DFT results

Compound	Symmetry	System	Functional	Remark	Result
Zr$_3$Se$_2$	I4/mmm	at 4.5 GPa	rVV10	-	density of states within about 0.2 eV of the Fermi level 0.462 states/eV per atom
La$_2$FeHgO$_6$	R-3	in the La$_2$FeZnO$_6$ lattice	r2SCAN	-	density of states within about 0.2 eV of the Fermi level 0.646 states/eV per atom; spin polarisation near the Fermi level -55.32 %; largest spin moment on one atom 2.558 μB
Sc$_2$PtCu$_2$	I4/mmm	-	vdW-DF-cx	-	density of states within about 0.2 eV of the Fermi level 0.389 states/eV per atom
YZn$_4$Ga$_2$	Cmmm	at 5 GPa	LDA	-	density of states within about 0.2 eV of the Fermi level 0.281 states/eV per atom
CoPtAs	P4/nmm	in the CoNiAs lattice	LDA	-	density of states within about 0.2 eV of the Fermi level 0.260 states/eV per atom
Y$_2$TaCo$_2$	Immm	biaxially strained by -1.5% in the (001) plane	PBEsol	-	density of states within about 0.2 eV of the Fermi level 0.921 states/eV per atom; energy relative to the unstrained cell 6.578 meV/atom; mean in-plane stress, positive in tension -3.701 GPa
PdSn$_3$P$_4$	I-42m	-	PBEsol	-	density of states within about 0.2 eV of the Fermi level 0.097 states/eV per atom
Ba$_3$Sn$_2$Ge$_2$	Immm	-	r2SCAN	-	density of states within about 0.2 eV of the Fermi level 0.497 states/eV per atom
Pb$_3$Hg$_2$Te$_5$	R-3m	-	r2SCAN	-	density of states within about 0.2 eV of the Fermi level 0.198 states/eV per atom
Mn$_2$Ge	P6$_3$/mmc	ε = -3% along [0001], all other strain components zero	r2SCAN	-	density of states within about 0.2 eV of the Fermi level 0.674 states/eV per atom; spin polarisation near the Fermi level -23.72 %; largest spin moment on one atom 2.725 μB
NbPd	P4/nmm	-	PBEsol	-	density of states within about 0.2 eV of the Fermi level 0.784 states/eV per atom; mean Fermi velocity 3.665 10⁵ m/s
MnCo$_3$Te$_2$Se$_2$	Cmm2	-	vdW-DF-cx	-	density of states within about 0.2 eV of the Fermi level 0.759 states/eV per atom; spin polarisation near the Fermi level 11.65 %; largest spin moment on one atom 1.815 μB
Ca$_2$Co$_2$CuO$_5$	Amm2	biaxially strained by +2% in the (001) plane	LDA	doubtful: the result may owe much to the strain of another method's geometry	density of states within about 0.2 eV of the Fermi level 0.766 states/eV per atom; spin polarisation near the Fermi level -64.54 %; largest spin moment on one atom 1.699 μB
MoN	P6$_3$/mmc	applied [0001]–[11-20] shear of +4.5%	HSE06	-	density of states within about 0.2 eV of the Fermi level 0.280 states/eV per atom; energy relative to the unstrained cell 16.75 meV/atom; shear stress 11.97 GPa
PdIn	P6/mmm	-	HSE06	-	density of states within about 0.2 eV of the Fermi level 0.369 states/eV per atom; energy relative to the CsCl type structure 49.50 meV/atom
Zn$_2$Ge$_3$	C2/m	in the Mg$_2$Ge$_3$ lattice	HSE06	-	density of states within about 0.2 eV of the Fermi level 0.411 states/eV per atom